Computed values

| Compound | Case | Functional | E$_{TS}$ − E$_{IS}$, with the adsorbed reactant as initial state [eV] |
|---|---|---|---|
| reaction Ru(tmm)(CO)2* → Ru(tmm)(CO)* + CO* on Ru(10-11) | tmm: trimethylenemethane | RPBE//rev-vdW-DF2 | 0.05 |